Crystal & Symmetry & Case & Functional & Remark & Result \\
\hline
amorphous In-Ga mixed oxide with a molar In-to-Ga ratio of 2:1 & - & O atom (bonded to 3 In and 1 Ga; 3.19 Å from the defect) at interstitial H (charge +1; as a hydroxyl; nearest metals In at 2.5 Å, In at 2.6 Å, In at 2.7 Å, In at 2.7 Å and Ga at 3.2 Å) & LAK on r2SCAN geometries & such values missed their lab check; a learned potential made the glass & quadrupole coupling C_Q of ¹⁷O 3.74 MHz \\
Sn-doped rutile GeO$_2$ (P42/mnm) with 4.17% of the Ge sites substituted (1.5×10²¹ cm⁻³) & - & periodic array of neutral dopants, at the undoped r2SCAN lattice, no spin-orbit coupling & LAK on r2SCAN geometries & not checked against measurements & shift of the valence band edge on doping (aligned at the host's cores) -0.015 eV; spectral weight kept by the valence band edge 99 %; share of the valence band edge on Sn 0.0 %; shift of the conduction band edge on doping (aligned at the host's cores) 0.090 eV; spectral weight kept by the conduction band edge 99 %; share of the conduction band edge on Sn 2.2 % \\
reaction of [Ga(C$_6$H$_5$N$_3$)(H$_2$O)$_5$]³⁺ with C$_6$H$_5$N$_3$ in water to yield [Ga(C$_6$H$_5$N$_3$)$_2$(H$_2$O)$_4$]³⁺ and H$_2$O & - & ligand, in any protonation state: benzotriazole & LC-ωPBE-D3(BJ)/SMD//B3LYP-D4 with no outer waters & the same calculation in ωB97M-V/SMD missed its lab check; the method's mean absolute error on like measurements is 10.4 log units & log10 of the binding constant at 25 °C 2.7 \\
cubic GaP & - & Ir$_{Ga}$ center, in its lowest form at each charge & HSE & the spin is unsure; not checked against measurements & transition level above the valence band top at a hydrostatic volume change of -1.5% (+1/0) 0.632 eV; transition level above the valence band top at a hydrostatic volume change of +1.5% (+1/0) 0.671 eV; transition level above the valence band top at -2% biaxial strain in the (001) plane in the most favourable orientation (+1/0) 0.502 eV; transition level above the valence band top at +2% biaxial strain in the (001) plane in the most favourable orientation (+1/0) 0.464 eV; transition level above the valence band top at -1% strain under uniaxial stress along [110] in the most favourable orientation (+1/0) 0.570 eV; transition level above the valence band top at +1% strain under uniaxial stress along [110] in the most favourable orientation (+1/0) 0.570 eV \\
rock-salt MgO with 4 Y for Mg and 2 Mg vacancies in 16 formula units & - & lowest arrangement found, stress-free, space group C2 & r2SCAN+rVV10 & not checked against measurements & effective coordination number of Mg 5.5; largest displacement of Mg from its ideal site 0.12 Å; largest displacement of O from its ideal site 0.38 Å \\
K_Ta in a-TaB$_2$ & - & mean over sites & RPBE on r2SCAN geometries & not checked against measurements; a learned potential made the glass; only 2 sites gave a value; sites were chosen for an easy hop of the host's atom & barrier to hop into a neighbouring Ta vacancy 0.82 eV \\
rock-salt MgO & - & Cr$_{Mg}$ center, net spin 3 μB at charge +1 and 4 μB at charge 0 & DD-r2SCAN + one-dimensional multiphonon theory with HSE06 coupling & from an extrapolated curve; such values missed their lab check badly, and real capture can be far faster & direct multiphonon capture cross-section at 300 K (electron capture at charge +1) 1.5e-16 cm² \\
Sn grain-boundary diffusion in fcc Ir along the Σ5 (210)[001] symmetric tilt boundary & - & - & RPBE & the same calculation in r2SCAN missed its lab check & energy of the substitutional Sn above the most stable state of Sn there 0.00 eV; energy of the pair of substitutional Sn and a vacancy on Ir sites above the most stable state of Sn there 0.18 eV; energy of the Sn interstitial or interstitialcy above the most stable state of Sn there 1.66 eV \\
an extra H atom in amorphous Ta75Si25 & - & in one cell, at the most stable site, with nearby atoms Ta 1.99, Ta 2.02, Ta 2.07, Ta 2.11 Å away, without zero-point energy & PBEsol on rescaled r2SCAN geometries & the same calculation in r2SCAN missed its lab check on diffusion barriers; a learned potential made the glass & solution energy at the most stable site (per atom, from H2 gas) -0.63 eV \\
reaction Sc(MeCp)3* → Sc(cyclo[C(CH2)CHCHCHCH])(MeCp)2* + H* on Sc/Si-terminated ScSi(010) (axes c < a < b) & - & - & r2SCAN+rVV10//rev-vdW-DF2 & the same calculation in rev-vdW-DF2 missed its lab check; an adsorbed state has a lower form, perhaps behind a barrier & activation barrier from the adsorbed reactant 0.96 eV \\
a free-standing (100) film of 6 cation layers cut from α-PbO2-type (Pbcn) GeO2 & - & indexed on a 4.3 × 5.3 × 4.8 Å cell, with 1 H2O taken up on each face per 25 Å² cell & r2SCAN+rVV10 & not checked against measurements; sensitive to the arrangement of H; the k-mesh can miss a band edge & electron affinity (from the bulk band edge, mean of both faces) 5.33 eV \\
hexagonal La2O3 & P-3m1 & Ge on La's site next to Si on La's site, charge +1, spin 1/2, about C1 symmetry, nucleus: O with 1 Ge at 1.80 Å and 3 La at 2.51 to 2.72 Å, 1.8 Å from the atom with the most spin, mean of 2 alike & r2SCAN on HSE06 geometries & this charge is never the stable one & quadrupole coupling eQVzz/h of ¹⁷O -5.00 MHz; net spin on the atom (in its Voronoi cell) 0.097 electrons \\
dried a-SiO$_2$ slab with a free OH coverage of 1.4 nm⁻² and strained Si exposed at the surface & - & C atom (in C4H13N2Si; bonded to 3 H and N; one of 4 alike) of reacted SiH(NMe2)3 (split into C4H13N2Si (on O) and C2H6N (on Si)), coverage 0.69 per nm² & r2SCAN ΔSCF on r2SCAN+rVV10 geometries & not checked against measurements; one small patch, and a learned potential made the glass; the surface is metastable, as it has a lower form; other products may be lower & core-level C 1s binding-energy shift (relative to C bonded to 3 H and N in gaseous SiH(NMe2)3) 0.19 eV \\
Al$_3$Sc(111)/O-terminated α-quartz SiO$_2$(0001) coincidence interface with Ti substituted on Sc sites & - & substituting on the most open Sc site, one solute atom per 0.87 nm², matched at 3:4 surface cells, rotated by 30°, SiO2 strained by 1.7% and 1.7% & r²SCAN & not checked against measurements; an idealized interface, with no sites tried inside the SiO2; the partner has distorted; a lower structure may exist & segregation energy from a substitutional site in bulk Al3Sc (negative if bound) 0.03 eV \\
LiF(100) & - & ligand transfer F* + PCl3 → Cl* + PFCl2, which hands Cl to a top Li atom (originally bonded to 5 F), 1.18 nm² cell & r2SCAN+rVV10 & this method missed its lab check on barriers; the product has a lower form; the products lie above the transition state; the saddle covers only part of the step & overall barrier (largest rise from any state to a later one, desorption included) 2.12 eV \\
amorphous In-Ga mixed oxide with a molar In-to-Ga ratio of 1:5 & - & Ga atom (bonded to 4 O; 3.46 Å from the defect) at an O vacancy holding two H (charge +2; as one H on metal and a hydroxyl; the missing O was bonded to 1 In and 2 Ga; nearest metals Ga at 1.8 Å, Ga at 1.9 Å, In at 2.5 Å, Ga at 3.2 Å and Ga at 3.6 Å) & r²SCAN & such values missed their lab check; a learned potential made the glass & quadrupole coupling C_Q of ⁷¹Ga -14.1 MHz; field-gradient asymmetry η 0.87 \\
O2 Ru1 & P4$_2$/mnm & cleavage along the (101) plane, rutile-type structure, cut between atomic planes 0.99 Å apart, with O outermost on both sides & r²SCAN & not checked against measurements & relaxed work of separation (both faces together, in the 1×1 cell) 3.10 J/m² \\
MoH2Cp2 adsorbed on Mo(110) precovered with 11.4 H per nm² & - & 1.75 nm² cell & r2SCAN+rVV10//rev-vdW-DF2 & the same calculation in rev-vdW-DF2 missed its lab check on clean surfaces; an adsorbate's ring lies on the surface, and has nearly left its metal; an adsorbed state may be short-lived; it may split as it lands & change in adsorption energy from the clean surface (positive if weaker) 1.08 eV \\
aqueous cleavage of the Ge-Ge bond of GeH3-GeH3 (a cluster model of germanium) by NH2O⁻ & - & 3 further explicit waters, etchant at 1 mol/L, direct path with no adduct & ωB97M-V/SMD//B3LYP-D4 & this method missed its lab check & electronic energy of the reactant complex relative to the separated reactants -23.9 kJ/mol; electronic energy of the intermediate relative to the separated reactants (with the bond broken and a new group on the center) 24.2 kJ/mol; electronic energy of the second transition state relative to the separated reactants (Ge-O forms and H transfer) 74.0 kJ/mol; electronic energy of the product complex relative to the separated reactants -14.8 kJ/mol \\
InGaZnO4 & P2/m & N on O's site next to Zn on Ga's site, with its cations ordered, on the O site with 1 Ga + 3 In neighbours at a mean 2.15 Å, net spin 1 μB at charge +3 and 2 μB at charge +2, in a metastable form at charge +2 & HSE06 + one-dimensional multiphonon theory & it has rearranged away from the named sites; an unsure charge correction; from an extrapolated curve; such values missed their lab check badly, and real capture can be far faster & direct multiphonon capture cross-section at 300 K (electron capture at charge +3) 5.4e-14 cm²; direct multiphonon capture cross-section at 150 K (electron capture at charge +3) 4.1e-15 cm²; direct multiphonon capture coefficient at 300 K (electron capture at charge +3) 1.3e-06 cm³/s; activation energy of the capture cross-section near 300 K (electron capture at charge +3) 0.08 eV \\
SiH$_3$CH$_3$ adsorbed on the W-precovered (18.5 nm⁻²), Si-terminated (112) surface of tetragonal WSi$_2$ & - & 1.24 nm² cell & rev-vdW-DF2 & an adsorbed state may be short-lived; it may split as it lands; the layer is metastable & shortest bond from adsorbate Si to surface W 2.62 Å; shortest bond from adsorbate H to surface W 1.81 Å; C-H bond length within the adsorbate 1.10 Å; C-Si bond length within the adsorbate 1.89 Å; longest Si-H bond length within the adsorbate 1.78 Å \\
gaseous Ga2(CH2SiMe3)4(OSiMe3)2 (CH2SiMe3 has SMILES C[Si](C)(C)[CH2-]) & - & from the crystal with space group P-1, 2 formula units per primitive cell, hypothetical packing copied from the In analogue & rev-vdW-DF2 & - & dipole moment 0.23 D; mean Ga-O bond length 1.996 Å; mean Ga-C bond length 1.977 Å \\
amorphous InGaZnO_x (In/Ga/Zn molar ratio 1/4/1) & - & Ga atom (bonded to 6 O; 3.77 Å from the defect) at interstitial H (charge +1; as a hydroxyl; nearest metals Ga at 2.5 Å, Ga at 2.6 Å, Ga at 2.6 Å, Ga at 3.1 Å and Ga at 3.2 Å) & r²SCAN & such values missed their lab check; a learned potential made the glass & quadrupole coupling C_Q of ⁷¹Ga 20.9 MHz; field-gradient asymmetry η 0.20 \\
the reaction Rh(C2H4)2* → Rh(C2H4)* + C2H4* on Al/Rh-terminated RhAl(110) precovered with 11.9 Al per nm² & - & 1.01 nm² cell & harmonic transition-state theory on rev-vdW-DF2 & this method missed its lab check on clean surfaces' barriers & log10 of the forward rate constant in s⁻¹ (200 °C) 9.2; log10 of the forward rate constant in s⁻¹ (300 °C) 9.6; log10 of the forward rate constant in s⁻¹ (400 °C) 9.9; log10 of the backward rate constant in s⁻¹ (300 °C, per site at unit coverages) 1.2 \\